{"compound": "CrMnO3F2", "space_group": "Cmcm", "method": "PBE+U", "volume [Å³ per atom]": 13.3}